{"compound": "tetragonal Fe2SSe", "space_group": "P4mm", "method": "rev-vdW-DF2", "mean atomic volume [A^3/atom]": 17}
{"compound": "IrRhZnGa", "space_group": "F-43m", "system": "(110) surface, 6.3 Å film", "method": "HSE12", "remark": "doubtful", "work function Φ [eV]": 4.8}
{"compound": "monoclinic Sc4BiAs2", "space_group": "P2_1/m", "system": "Pb incorporated on the Bi sublattice (PbBi), site fraction 1/4", "method": "SevenNet-0 (machine-learned potential)", "remark": "doubtful: it relaxed to a cell whose proportions differ from the given one's by over 8%", "substitutional energy [eV]": 0.4}
{"compound": "rhombohedral Ta4Mo3", "space_group": "R-3m", "system": "neutral Ta-on-Mo antisite (TaMo) (next to 1 Mo and 7 Ta), supercell size: 28 atoms", "method": "rMS-RPBEl", "density of electronic states g(E) within roughly 0.4 eV on either side of the Fermi level [states/eV per atom]": 0.822}